Calculated properties

Nb4CoRh3 (Fmm2) by HSE12s+SOC (remark: doubtful: it includes the strain energy of another functional's geometry) -> ΔH_mix relative to NbRh (Pmma) and NbCo (Pmma) 16.07 meV atom⁻¹
Nb2CoRh (C2/m) by mBEEF (remark: doubtful: it includes the strain energy of another functional's geometry) -> ΔH_mix relative to NbRh (Pmma) and NbCo (Pmma) 29.90 meV atom⁻¹